Calculated properties

formula & symmetry & case & experiment & functional & remark & total magnetic moment per atom [μ_B/atom] \\
\hline
InMnVF$_{6}$ & P312 & - & - & PBEsol+SOC & - & 0.78 \\
D03 Mn$_{3}$Ga & - & - & Mn3Ga (cubic D0_3, Fm-3m): saturation moment per atom 0.133 μB (film, 300 K, on V-buffered MgO, possible atomic disorder) & r²SCAN+rVV10 & not the ground state & 2.49 \\
NiO & R-3m & - & - & PBEsol+U & - & 0.00 \\
TiMn2S6 & P-3m1 & - & - & rVV10 & - & 0.66 \\
MnSeTe & P3m1 & - & - & LDA & - & 0.99 \\
χ-WCo$_{3}$ & - & -3% [0001] uniaxial strain & - & r²SCAN+rVV10 & - & 0.27 \\
Co5Al4Ge & P4/mmm & +0.5% uniaxial strain along [001] & - & LDA & - & 0.10 \\
BaMnSnSb & Cmcm & - & - & LDA & - & 0.91 \\
Ba$_{2}$CrNbO$_{6}$ & Fm$\bar{3}$m & - & - & MS1 & not the ground state & 0.30 \\
TbY$_{2}$Si$_{6}$ & R$\bar{3}$m & - & - & GGA-PBEsol & not the ground state & 0.60 \\
Cu2Co2PtNi & P4/mmm & +1% biaxial strain in the (001) plane & - & WC & - & 0.67 \\
PbRe$_{2}$O$_{6}$ & P$\bar{3}$1m & - & - & GGA-PBEsol & - & 0.20 \\
Eu2O2Se & P-3m1 & - & - & GGA-PBEsol & - & 2.40 \\
Fe$_{6}$Ni$_{3}$SiGe$_{2}$ & Imm2 & - & - & GGA-PBEsol & - & 1.17 \\
Heusler Co2MnSb & Fm-3m & at 1.5 GPa & - & r²SCAN+rVV10 & - & 1.50 \\
Heusler NbCo2Al & Fm-3m & +4.5% shear strain between [001] and [110] & unstrained NbCo2Al (L2_1, Fm-3m): saturation moment per atom 0.338 μB & r²SCAN+rVV10 & - & 0.50 \\
full-Heusler FeCo$_{2}$In & - & - & - & HSE & - & 1.66 \\
VO$_{2}$(R) & - & - & - & GGA-PBEsol & - & 0.33 \\
MnCoPtNi & Pmmm & +0.75% isotropic strain within the (001) plane & - & r²SCAN & - & 1.73 \\
PtNi$_{3}$ & R$\bar{3}$m & - & Ni0.75Pt0.25 (alloy): saturation moment per atom 0.44 μB & PBEsol+SOC & - & 0.56 \\
ScCo$_{4}$Au & F$\bar{4}$3m & - & - & TASK & - & 1.07 \\
MnTe & I-4m2 & - & - & HSE & - & 0.00 \\
MnFe$_{2}$Al$_{3}$ & Cmmm & - & - & HSE & - & 1.45 \\
Ca$_{3}$ZnV$_{2}$O$_{8}$ & R$\bar{3}$m & - & - & r²SCAN & - & 0.14 \\